DFT results

* HgC$_4$N$_2$H$_4$Br$_2$ in C2/m, No. 12, holes in the valence band: r2SCAN + spin-orbit coupling S at carrier concentration 1e+18 cm⁻³ and T = 900 K 739 μV/K, S at carrier concentration 1e+19 cm⁻³ and T = 900 K 541 μV/K, S at carrier concentration 1e+20 cm⁻³ and T = 900 K 342 μV/K, S at carrier concentration 1e+21 cm⁻³ and T = 900 K 144 μV/K
* SrTa2O6 in Pnma: r2SCAN meta-GGA Sr-projected ⟨ω$_{ph}$⟩ 139 cm⁻¹, Ta-projected ⟨ω$_{ph}$⟩ 180 cm⁻¹, O-projected ⟨ω$_{ph}$⟩ 449 cm⁻¹